[HSE06 on r²SCAN geometries] InGaZnO₄ quenched into the amorphous state at 270 K ps⁻¹, Ga atom (bonded to 4 O; 2.89 Å from the defect) at an O vacancy (charge +2; the missing O was bonded to 1 In, 1 Ga and 1 Zn; nearest metals In at 2.6 Å, Zn at 2.7 Å, Zn at 2.8 Å, Ga at 2.9 Å and In at 3.1 Å) (remark: such values missed their lab check; a learned potential made the glass; includes a lasting rearrangement of the glass): nuclear quadrupole coupling constant C_Q of ⁷¹Ga = 18.3 MHz